Calculations on Te on the As site (site 3 of 3) in monoclinic Ga₅InPAs₅ [P2] (on 1 of 10 sublattice sites) with DFT (r2SCAN) yield a calculated width of the largest electronic gap close to E_F of 0.732 eV and a calculated HOMO-LUMO gap of 0.000 eV.
Calculations on trigonal MoWC [P3̄m1] with DFT-PBEsol yield a density of states N(E) averaged over approximately E_F ± 0.2 eV of 0.478 states/eV per atom, a Hill shear modulus of 155.7 GPa, an isotropic Young's modulus in the Voigt–Reuss–Hill (VRH) scheme of 399.9 GPa, an elastic stiffness c11 of 522.0 GPa, an elastic stiffness c12 of 158.2 GPa and an elastic stiffness c13 of 226.1 GPa.
Calculations on S on the O site (site 2 of 2) in wurtzite-derived β-copper gallium oxide (on 1 of 16 sublattice sites) with DFT-PBEsol yield an energy of substitution of 1.6 eV.
With hybrid DFT (HSE06), we obtain for the (010) surface of monoclinic BiNbO₄ (bismuth niobate) [C2/c] (film 11.2 angstroms in thickness) a mean nearest-neighbour (NN) spacing of 1.929 Å, a height difference between the highest and lowest nuclei in the film of 10.38 Å and a closest atom–atom distance of 1.779 Å.